Task: estimate the r²SCAN+rVV10 result for the band of the bend of GeH bonded to three Ge (2 modes per cell) beside the reacting site before the step SiH2Cl2(g) → SiHCl2* + H* (at two bonded surface atoms (bare Ge and bare Ge)) on (110)-oriented germanium with hydrogen surface termination outside the reaction site (1.4 nm² cell) (remark: not checked against measurements).
Answer: IR band intensity per simulation cell (electric field along the surface normal) 1.5 km/mol

Task: estimate the rev-vdW-DF2 result for the band of the symmetric Si-Cl stretch of Cl bonded to Si (mixed with the Si-Si stretch of Si bonded to three Cl and Si; the higher in wavenumber of 2 such; one mode per cell) at the reacting site after the step SiHCl3(g) → SiCl3* + H* (at the two atoms of one dimer (bare Si and bare Si)) on clean Si(001)-(2×1) surface (2.4 nm² cell) (remark: not checked against measurements; the product may have lower forms).
Answer: IR band intensity per simulation cell (electric field along the surface normal) 6.2 km/mol

Task: estimate the GGA-PBEsol result for the band of the symmetric N-H stretch of NH2 bonded to Si (one mode per cell) at the reacting site after the step N-H* + HfCl4 → N-HfCl3* + HCl on β-Si3N4(0001) with 6.0 NH2 and 6.0 NH per nm² (1.5 nm² cell) (remark: not checked against measurements; the product may have lower forms; rough, from few k-points).
Answer: in-plane IR intensity per cell (x + y) 5.4 km/mol

Q: What does GGA-PBEsol give for the band of the antisymmetric Si-C stretch of CH3 bonded to Si (mixed with the rock of CH3 bonded to Si; one mode per cell) at the reacting site before the step O-SiMe3* + MgCp2 → O-Mg(C5H5)* + Si(C5H5)Me3 (earlier: SiMe3(NMe2) binds at O-H and loses NMe2 as HNMe2) on α-cristobalite SiO<sub>2</sub>(101) surface with 4.9 single silanol groups per nm² (1.6 nm² cell) (remark: not checked against measurements; less sure, as it couples to atoms that were held)?
A: The IR band intensity per simulation cell (electric field along the surface normal) is 0.3 km/mol.

Task: estimate the GGA-PBEsol result for the band of the Al-O stretch of OH bonded to Al, Ga and In (mixed with the Ga-O stretch of O bonded to Al, Ga and In; 2 modes per cell) at the reacting site after the step O-H* + O-AlMe2* → (O)2AlMe* + CH4 (earlier: AlMe3 monomer binds at O-H and loses Me as CH4) on amorphous InGaZnO<sub>4</sub> slab bearing 6.9 OH per square nanometer of surface (1.2 nm² cell) (remark: not checked against measurements; one small patch, and a learned potential made the glass; another conformer than in r2SCAN+rVV10; the product may have lower forms; rough, from few k-points).
Answer: in-plane IR intensity per cell (x + y) 320 km/mol

Q: What does GGA-PBEsol give for the band of the Ru-O stretch of O bonded to C and Ru (one mode per cell) at the reacting site after the step CoCp(CO)2 → Co(C5H5)(CO)* + CO* on adsorbate-free Ru(0001) (1.0 nm² cell) (remark: not checked against measurements; the product may have lower forms)?
A: The IR band intensity per simulation cell (electric field along the surface normal) is 0.0 km/mol.

Task: estimate the GGA-PBEsol result for the band of the rock of CH3 bonded to Si (the 3rd highest in wavenumber of 3 such; one mode per cell) at the reacting site after the step Si-H* + SiMe3(NMe2) → Si-SiMe3* + HNMe2 on 4H-SiC(0001) surface with each topmost Si atom terminated by one H (1.0 nm² cell) (remark: not checked against measurements; the product may have lower forms).
Answer: IR band intensity per simulation cell (electric field along the surface normal) 0.0 km/mol

Task: estimate the r²SCAN+rVV10 result for the band of the bend of OH bonded to two Hf (the lower in wavenumber of 2 such; 3 modes per cell) at the reacting site before the step O-H* + TiCl4 → O-TiCl3* + HCl on hydroxylated m-HfO<sub>2</sub>(-111) with 2.3 terminal and 2.3 bridging OH groups per nm² (1.3 nm² cell) (remark: not checked against measurements).
Answer: IR band intensity per simulation cell (electric field along the surface normal) 82 km/mol